First-principles data

According to Stillinger-Weber (force field), Zn6S5Se (10-10) (space group P31m, #157) (5.7 Å thick) has an E_surf of 1.2 J/m2.